{"compound": "gaseous HfF4(thf)⁻", "system": "doublet, anion of: tetrafluoro(tetrahydrofuran)hafnium", "method": "ωB97X-D3(BJ)", "remark": "the ion is at best metastable", "zero-point energy [eV]": 3.449}